Calculated properties

Crystal  Symmetry  Theory  Density of electronic states g(E) within roughly 0.2 eV on either side of the Fermi level [states/eV per atom]  Average band velocity magnitude at EF [10⁵ m/s]  Drude plasma energy ħω_p averaged over directions [eV]  ρ0λ averaged over transport directions [10⁻¹⁶ Ω m²]
CuAuSr2  Amm2, #38  DFT-r2SCAN  0.539  5.198  4.149  17.65